First-principles data

formula, symmetry, system, functional, average distance from each atom to its closest neighbor [Å], mean distance d_avg of the 15 nearest atoms from the Ta site [Å]
Ta2Au, I4/mcm, on the lattice of Zr2Au, r²SCAN, 2.796, 3.312